ScNbV2P2 (I4mm)
functional: AM05
remark: doubtful: it includes the strain energy of another functional's geometry
ΔH_f: -1.05 eV/atom

BaZrN2 (I-42d)
functional: PBEsol
ΔH_f: -1.34 eV/atom